Computed values

ωB97M-V//r2SCAN+rVV10 run on CoCp(CO)2 adsorbed on bare β-Si3N4(0001), coverage 0.67 per nm², intact (remark: not checked against measurements; the surface is metastable, as it has a lower form) finished: adsorption energy (negative if bound) = -6.46 eV
optB88-vdW//rev-vdW-DF2 run on PF₃ adsorbed on Si-terminated PtSi(011) (axes b < a < c) with 12.7 Pt per nm² adsorbed beforehand, 1.58 nm² cell (remark: the same calculation in rev-vdW-DF2 missed its lab check on clean surfaces; the surface itself rearranges; the layer rearranges into a lower form than its reference; an adsorbed state may be short-lived; the layer has a lower arrangement that the search missed; the layer is metastable) finished: adsorption energy (negative if bound) = -1.48 eV
HSE06-D3//r2SCAN+rVV10 run on TaF₅ on clean monoclinic HfO₂(1̄11), coverage 0.76 per nm², intact (remark: not checked against measurements; counts from the monomer, though the vapour can be largely dimers; at best metastable, as a reacted form is lower in r2SCAN+rVV10) finished: adsorption energy (negative if bound) = -3.58 eV
RPBE//rev-vdW-DF2 run on CoH(PF₃)₄/CoSi₂(111) (Si termination, N(CH₃)₂ precoverage 2.7 nm⁻²), 1.49 nm² cell (remark: the same calculation in rev-vdW-DF2 missed its lab check on clean surfaces) finished: adsorption energy (negative if bound) = 0.62 eV, change in adsorption energy from the clean surface (positive if weaker) = 0.35 eV
optB88-vdW//rev-vdW-DF2 run on Al(N(CH3)2)F2 adsorbed on Al-terminated D023-ZrAl3(110) (remark: the same calculation in rev-vdW-DF2 missed its lab check) finished: adsorption energy (negative if bound) = -2.69 eV, formation energy (against Al(s), CH4(g), NH3(g), HF(g) and H2(g)) = -4.02 eV
r2SCAN+rVV10//rev-vdW-DF2 run on MoHCp(CO)3 adsorbed on Mo(110) precovered with 11.4 H per nm², 1.75 nm² cell (remark: the same calculation in rev-vdW-DF2 missed its lab check on clean surfaces; it may split as it lands) finished: adsorption energy (negative if bound) = -5.09 eV
RPBE-D3//r2SCAN+rVV10 run on NH2 adsorbed on AlN(10-10), with one F on each top Al and one H on each top N, coverage 1.08 per nm², intact (remark: not checked against measurements) finished: adsorption energy (negative if bound) = -0.50 eV
r2SCAN+rVV10 run on BF₃(ads) on clean Ti(0001), coverage 0.84 per nm², intact (remark: this method missed its lab check; the slab's magnetism is unchecked; the slab's magnetism is probably much exaggerated; at best metastable, as a reacted form is lower in r2SCAN+rVV10) finished: adsorption energy (negative if bound) = -1.52 eV